Calculated properties

We ran binary-encounter-Bethe (BEB) theory on G0W0 levels//ωB97X-D3(BJ) on gaseous PCl2(NEtMe) (name: dichloro(ethylmethylamino)phosphine) (remark: not checked against measurements) and found that its electron-impact ionization rate coefficient (Maxwellian electrons, kT = 2 eV) is 5e-16 m³/s, its electron-impact ionization rate coefficient (Maxwellian electrons, kT = 3 eV) is 4.2e-15 m³/s, its electron-impact ionization rate coefficient (Maxwellian electrons, kT = 5 eV) is 2.8e-14 m³/s and its electron-impact ionization rate coefficient (Maxwellian electrons, kT = 10 eV) is 1.5e-13 m³/s. We ran binary-encounter-Bethe (BEB) theory on G0W0 levels//ωB97X-D3(BJ) on gaseous Al(O)Me (name: methyloxoaluminium) (remark: not checked against measurements) and found that its electron-impact ionization rate coefficient (Maxwellian electrons, kT = 2 eV) is 2.9e-16 m³/s, its electron-impact ionization rate coefficient (Maxwellian electrons, kT = 3 eV) is 2.2e-15 m³/s, its electron-impact ionization rate coefficient (Maxwellian electrons, kT = 5 eV) is 1.3e-14 m³/s and its electron-impact ionization rate coefficient (Maxwellian electrons, kT = 10 eV) is 6.2e-14 m³/s. When gaseous BMe3(PMe3) (name: trimethyl(trimethylphosphine)boron) is calculated with binary-encounter-Bethe (BEB) theory on Hartree-Fock orbitals with an ωB97M-V threshold (remark: not checked against measurements), the electron-impact ionization rate coefficient (Maxwellian electrons, kT = 2 eV) is 5.3e-16 m³/s, the electron-impact ionization rate coefficient (Maxwellian electrons, kT = 3 eV) is 4.3e-15 m³/s, the electron-impact ionization rate coefficient (Maxwellian electrons, kT = 5 eV) is 2.9e-14 m³/s and the electron-impact ionization rate coefficient (Maxwellian electrons, kT = 10 eV) is 1.6e-13 m³/s. When gaseous Zn(OiPr) (name: isopropoxozinc) is calculated with binary-encounter-Bethe (BEB) theory on G0W0 levels//ωB97X-D3(BJ) (remark: not checked against measurements), the electron-impact ionization rate coefficient (Maxwellian electrons, kT = 2 eV) is 4.4e-16 m³/s, the electron-impact ionization rate coefficient (Maxwellian electrons, kT = 3 eV) is 3.1e-15 m³/s, the electron-impact ionization rate coefficient (Maxwellian electrons, kT = 5 eV) is 1.9e-14 m³/s and the electron-impact ionization rate coefficient (Maxwellian electrons, kT = 10 eV) is 9.3e-14 m³/s. We ran binary-encounter-Bethe (BEB) theory on G0W0 levels//ωB97X-D3(BJ) on gaseous PdOCl (name: chlorooxopalladium) (remark: not checked against measurements) and found that its electron-impact ionization rate coefficient (Maxwellian electrons, kT = 2 eV) is 2.1e-16 m³/s, its electron-impact ionization rate coefficient (Maxwellian electrons, kT = 3 eV) is 1.9e-15 m³/s, its electron-impact ionization rate coefficient (Maxwellian electrons, kT = 5 eV) is 1.3e-14 m³/s and its electron-impact ionization rate coefficient (Maxwellian electrons, kT = 10 eV) is 7e-14 m³/s. We ran binary-encounter-Bethe (BEB) theory on G0W0 levels//ωB97X-D3(BJ) on gaseous MoCl(NCMe) (name: (acetonitrile)chloromolybdenum) (remark: not checked against measurements; a ground state's spin is unsure) and found that its electron-impact ionization rate coefficient (Maxwellian electrons, kT = 2 eV) is 1.8e-15 m³/s, its electron-impact ionization rate coefficient (Maxwellian electrons, kT = 3 eV) is 9.1e-15 m³/s, its electron-impact ionization rate coefficient (Maxwellian electrons, kT = 5 eV) is 4.1e-14 m³/s and its electron-impact ionization rate coefficient (Maxwellian electrons, kT = 10 eV) is 1.6e-13 m³/s.